Simulation summary

Compound; Symmetry; Functional; Result
AcGa2BO6; C2/c; r2SCAN; "electron occupation of the 4s subshell per gallium atom 0.5; band center ε_4s − E_VBM of occupied Ga states -5.55 eV; electron occupation of the 4p subshell per gallium atom 0.8; band center ε_4p − E_VBM of occupied Ga states -3.15 eV; electron occupation of the 6d subshell per actinium atom 1.0; band center ε_6d − E_VBM of occupied Ac states -2.20 eV"
Tl2ReBr6; Fm-3m; r2SCAN+rVV10; "electron occupation of the 6s subshell per thallium atom 2.0; band center ε_6s − E_VBM of occupied Tl states -4.05 eV; electron occupation of the 6p subshell per thallium atom 0.8; electron occupation of the 5d subshell per rhenium atom 5.2; band center ε_5d − E_VBM of occupied Re states -2.86 eV; electron occupation of the 4p subshell per bromine atom 5.3"
Rb2Sc2NpSe6; C2/m; r2SCAN+rVV10; "electron occupation of the 4p subshell per rubidium atom 6.0; band center ε_4p − E_VBM of occupied Rb states -10.58 eV; electron occupation of the 3d subshell per scandium atom 1.6; electron occupation of the 6d subshell per neptunium atom 2.3; electron occupation of the 5f subshell per neptunium atom 4.0; band center ε_5f − E_VBM of occupied Np states -0.47 eV"
orthorhombic Ca6In5Sn; Cmmm, #65; r2SCAN; "electron occupation of the 5s subshell per indium atom 1.6; E_F-referenced center of mass of the occupied In 5s partial DOS -5.32 eV; electron occupation of the 5p subshell per indium atom 2.7; E_F-referenced center of mass of the occupied In 5p partial DOS -1.65 eV; electron occupation of the 5s subshell per tin atom 1.7; E_F-referenced center of mass of the occupied Sn 5s partial DOS -7.19 eV"
orthorhombic Zr2Co3Ga5; Ibam, #72; r2SCAN; "electron occupation of the 4d subshell per zirconium atom 3.0; E_F-referenced center of mass of the occupied Zr 4d partial DOS -2.34 eV; electron occupation of the 3d subshell per cobalt atom 7.9; E_F-referenced center of mass of the occupied Co 3d partial DOS -1.89 eV; electron occupation of the 4s subshell per gallium atom 1.1; E_F-referenced center of mass of the occupied Ga 4s partial DOS -6.99 eV"
orthorhombic CuAu5Ga2; Pbam, #55; r2SCAN; "electron occupation of the 3d subshell per copper atom 9.8; E_F-referenced center of mass of the occupied Cu 3d partial DOS -2.34 eV; electron occupation of the 5d subshell per gold atom 9.7; E_F-referenced center of mass of the occupied Au 5d partial DOS -4.87 eV; electron occupation of the 4s subshell per gallium atom 1.4; E_F-referenced center of mass of the occupied Ga 4s partial DOS -6.57 eV"
tetragonal SrPdAuSi2; I-4m2, #119; r2SCAN; "electron occupation of the 4d subshell per palladium atom 9.4; E_F-referenced center of mass of the occupied Pd 4d partial DOS -3.39 eV; electron occupation of the 5d subshell per gold atom 9.6; E_F-referenced center of mass of the occupied Au 5d partial DOS -5.47 eV; electron occupation of the 3p subshell per silicon atom 3.2; E_F-referenced center of mass of the occupied Si 3p partial DOS -3.31 eV"
cubic Cd6NiO8; Fm-3m, #225; r2SCAN+U; "electron occupation of the 4d subshell per cadmium atom 9.9; band center ε_4d − E_VBM of occupied Cd states -6.95 eV; electron occupation of the 3d subshell per nickel atom 8.0; band center ε_3d − E_VBM of occupied Ni states -3.84 eV; electron occupation of the 2p subshell per oxygen atom 5.2; band center ε_2p − E_VBM of occupied O states -2.58 eV"
tetragonal Ca(AsF6)2; P-4m2, #115; r2SCAN+rVV10; "electron occupation of the 4s subshell per arsenic atom 0.6; band center ε_4s − E_VBM of occupied As states -8.32 eV; electron occupation of the 4p subshell per arsenic atom 0.9; band center ε_4p − E_VBM of occupied As states -4.54 eV; electron occupation of the 2p subshell per fluorine atom 5.5; band center ε_2p − E_VBM of occupied F states -1.80 eV"
triclinic Cs2CoPd3F12; P-1, #2; r2SCAN+U; "electron occupation of the 5p subshell per cesium atom 6.0; band center ε_5p − E_VBM of occupied Cs states -7.06 eV; electron occupation of the 3d subshell per cobalt atom 7.1; band center ε_3d − E_VBM of occupied Co states -2.70 eV; electron occupation of the 4d subshell per palladium atom 8.0; band center ε_4d − E_VBM of occupied Pd states -2.81 eV"
Ir2MnAl; P4/mmm; r2SCAN; "electron occupation of the 5d subshell per iridium atom 8.2; E_F-referenced center of mass of the occupied Ir 5d partial DOS -3.35 eV; electron occupation of the 3d subshell per manganese atom 5.5; E_F-referenced center of mass of the occupied Mn 3d partial DOS -3.00 eV; electron occupation of the 3p subshell per aluminum atom 2.3; E_F-referenced center of mass of the occupied Al 3p partial DOS -4.90 eV"
trigonal BaSrIn2Ge2; P-3m1, #164; r2SCAN; "electron occupation of the 4s subshell per germanium atom 1.4; E_F-referenced center of mass of the occupied Ge 4s partial DOS -8.61 eV; electron occupation of the 4p subshell per germanium atom 3.3; E_F-referenced center of mass of the occupied Ge 4p partial DOS -2.51 eV"
hexagonal BaYPd4In2; P-6m2, #187; r2SCAN; "electron occupation of the 5s subshell per indium atom 1.3; E_F-referenced center of mass of the occupied In 5s partial DOS -5.91 eV; electron occupation of the 5p subshell per indium atom 2.2; E_F-referenced center of mass of the occupied In 5p partial DOS -2.68 eV"
tetragonal NdAu2Al2; P4/nmm, #129; r2SCAN; "electron occupation of the 5d subshell per neodymium atom 2.2; E_F-referenced center of mass of the occupied Nd 5d partial DOS -2.20 eV; electron occupation of the 5d subshell per gold atom 9.6; E_F-referenced center of mass of the occupied Au 5d partial DOS -5.47 eV; electron occupation of the 3p subshell per aluminum atom 2.4; E_F-referenced center of mass of the occupied Al 3p partial DOS -3.14 eV"
triclinic FeSb2O3Br2; P-1, #2; r2SCAN+U+rVV10; "electron occupation of the 3d subshell per iron atom 6.2; band center ε_3d − E_VBM of occupied Fe states -3.38 eV; electron occupation of the 5s subshell per antimony atom 1.6; band center ε_5s − E_VBM of occupied Sb states -7.06 eV; electron occupation of the 5p subshell per antimony atom 1.6; band center ε_5p − E_VBM of occupied Sb states -4.15 eV"
tetragonal Sr2Pt4AgGa3; P-4m2, #115; r2SCAN; "electron occupation of the 4p subshell per gallium atom 2.3; E_F-referenced center of mass of the occupied Ga 4p partial DOS -3.39 eV"